DFT results

compound, system, method, remark, reaction energy of the ligand's uptake [eV]
a-Al2O3 with 7.2 F/nm², "reaction Al(C2H5)* + F* + C2H6(g) → Al(C2H5)2* + HF(g) at a top Al atom (originally bonded to 2 O and 2 F), cell area 1.11 nm²", HSE06-D3(BJ)//r2SCAN+rVV10, "not checked against measurements; a state may be metastable; one patch of a glass that a learned potential made; the surface is metastable, as it has a lower form", 2.28
a-HfO2 with 6.7 F/nm², "reaction Hf* + F* + SiBr4(g) → HfBr* + SiFBr3(g) at a top Hf atom (originally bonded to 5 F and 1 O), cell area 1.19 nm²", HSE06-D3(BJ)//r2SCAN+rVV10, "not checked against measurements; one patch of a glass that a learned potential made; the surface is metastable, as it has a lower form", -0.46
α-AlF3 (01-12) surface with one additional AlF3 unit on it, "reaction Al(SCH3)2* + F* + CH3SH(g) → Al(SCH3)3* + HF(g) at the added Al atom (originally bonded to 5 F), cell area 1.92 nm²", rev-vdW-DF2//r2SCAN+rVV10, not checked against measurements, 0.82
"fluorinated anatase TiO2(101), with 10.3 F per nm²", "reaction TiCl2* + F* + HCl(g) → TiCl3* + HF(g) at a top Ti atom (originally bonded to 4 O and 2 F), cell area 1.16 nm²", ωB97M-V//r2SCAN+rVV10, not checked against measurements; a state may be metastable, 1.53
fluorinated In2O3(111) surface of the bixbyite phase at a F coverage of 3.4 nm⁻², "reaction In(C2H5)* + F* + C2H6(g) → In(C2H5)2* + HF(g) at a top In atom (originally bonded to 3 O and 3 F), cell area 1.78 nm²", rev-vdW-DF2//r2SCAN+rVV10, not checked against measurements; a state may be metastable, 2.88
beta-ZrF4 (100), "reaction ZrH2* + F* + SiH4(g) → ZrH3* + SiH3F(g) at a top Zr atom (originally bonded to 6 F), cell area 1.54 nm²", ωB97M-V//r2SCAN+rVV10, not checked against measurements, 1.18
surface-fluorinated monoclinic ZrO2(-111) (F coverage: 18.0 atoms/nm²), "reaction Zr(HCOO)* + F* + HCOOH(g) → Zr(HCOO)2* + HF(g) at a top Zr atom (originally bonded to already come out onto the surface, 6.4 Å from its site, and has 6 F), reconstructed surface, 1.33 nm² cell", RPBE//r2SCAN+rVV10, "not checked against measurements; includes a rearrangement of the surface; the surface has many rebuilt forms, and lower ones may exist; the surface is metastable, as it has a lower form", 0.23
"fluorinated wurtzite ZnO(10-10), with 11.9 F per nm²", "reaction Zn* + CH3CN(g) → Zn(CH3CN)* at a top Zn atom (originally bonded to 4 F and 1 O), 1.34 nm² cell", rev-vdW-DF2//r2SCAN+rVV10, "not checked against measurements; the surface is metastable, as it has a lower form", -0.79
β-ZrF4(100) with one added ZrF4 unit, "reaction Zr* + F* + Al(CH3)3(g) → Zr(CH3)* + AlF(CH3)2(g) at the added Zr atom (originally bonded to 6 F), 1.54 nm² cell", ωB97M-V//r2SCAN+rVV10, not checked against measurements, 0.27
fluorinated β-phase Ga2O3(010) with 11.6 F per square nanometre, "reaction Ga* + F* + C2H6(g) → Ga(C2H5)* + HF(g) at a top Ga atom (originally bonded to 3 F and 2 O), cell area 1.37 nm²", ωB97M-V//r2SCAN+rVV10, "not checked against measurements; the surface is metastable, as it has a lower form", 1.00
ZnF2 (110) surface, "reaction Zn(OCH3)* + F* + CH3OH(g) → Zn(OCH3)2* + HF(g) at a top Zn atom (originally bonded to 5 F), cell area 1.65 nm²", r2SCAN+rVV10, not checked against measurements, 0.15